hybrid DFT (HSE06) predicts that WGa2 [Cmcm, no. 63] has a θD from the mean sound velocity of 419.5 K.

DFT (PBEsol) predicts that V2In [I4/mmm, no. 139] has a θD from the mean sound velocity of 454.1 K.

DFT (PBEsol) gives ordered Mg0.5Hg0.5GeP2 [I-4, no. 82] a θD from the mean sound velocity of 320.5 K.

DFT (PBEsol) predicts that TaPd2In [P4/mmm, no. 123] has a θD from the mean sound velocity of 276.9 K.

hybrid DFT (HSE06) gives VIr2Rh [P4/mmm, no. 123] a θD from the mean sound velocity of 520.2 K.

DFT (PBEsol) gives YTi2TaO8 [I-4m2, no. 119] a θD from the mean sound velocity of 486.0 K.

SG4 predicts that B5N3PAs [Imm2, no. 44] has a θD from the mean sound velocity of 1161 K.

DFT (PBEsol) gives KMgAgTe2 [I-4m2, no. 119] a θD from the mean sound velocity of 145.6 K.

PET-MAD-S 1.6 (machine-learned potential) predicts that Ag2ZnSiSTe3 [Cm, no. 8] has a θD from the mean sound velocity of 196.9 K.

DFT (PBEsol) gives MgY2HfO6 [R-3, no. 148] a θD from the mean sound velocity of 470.7 K.

DFT-LDA predicts that SrZrP2O8 [P-3m1, no. 164] has a θD from the mean sound velocity of 486.2 K.

HSE06+D3(BJ) predicts that Cr2CP2 [R-3m] has a θD from the mean sound velocity of 697.7 K.

DFT (PBEsol) gives L12 TiNi3 [Pm-3m] a θD from the mean sound velocity of 538.9 K.

DFT (PBEsol) predicts that ordered Cd0.8Hg0.2S0.8Te0.2 [Imm2, no. 44] has a θD from the mean sound velocity of 188.9 K.

DFT-LDA predicts that Ca2ZnTe3 [P-3m1, no. 164] has a θD from the mean sound velocity of 235.3 K.

HSE12s predicts that BaMgB2O5 [C2, no. 5] has a θD from the mean sound velocity of 390.3 K.

PET-MAD-S 1.6 (machine-learned potential) predicts that K3PbSe3 [C2/m, no. 12] has a θD from the mean sound velocity of 143.7 K.

DFT (PBEsol) gives ordered ZnSe0.5Te0.5 [P3m1, no. 156] a θD from the mean sound velocity of 242.0 K.

DFT (PBEsol) gives KCuS [P-6m2] a θD from the mean sound velocity of 342.9 K.

hybrid DFT (HSE06) gives SnNbGe2 [Pmc21] a θD from the mean sound velocity of 332.0 K.

DFT (PBEsol) predicts that AgAlSiSe4 [I-4, no. 82] has a θD from the mean sound velocity of 240.5 K.

HSEsol gives CaLaPdZn2 [Imm2, no. 44] a θD from the mean sound velocity of 221.4 K.

DFT (PBEsol) predicts that ordered Ta1.5Nb0.5WRu [Pmm2, no. 25] has a θD from the mean sound velocity of 347.6 K.

PBE0 gives MgCd2HgTe4 [Pm] a θD from the mean sound velocity of 163.9 K.